First-principles data

## NaLiAg2HfS4 (P-42m, no. 111)
r2SCAN+D3(BJ) results
highest phonon frequency at q = 0 for the cell used in the calculation: 461.0 cm⁻¹
mixing enthalpy with respect to P-43m NaAg3HfS4 and P-43m NaLi3HfS4: -6.985 meV atom⁻¹

## MgSi2O5 (Cmcm, no. 63)
HSE06 results
electron effective mass: 0.45 m_0

## RuRh3 (Pmmm)
r2SCAN results
mass per unit volume: 12.46 g cm⁻³
mean nearest-neighbour (NN) spacing: 2.658 angstrom
lattice parameter a: 2.679 angstrom
lattice constant b: 3.800 angstrom
c: 5.364 angstrom
⟨d⟩ from the Rh site to its 12 NNs: 2.685 angstrom

## MgGeP2O8 (C2/m, no. 12)
HSE06 results
calculated band gap: 5.51 eV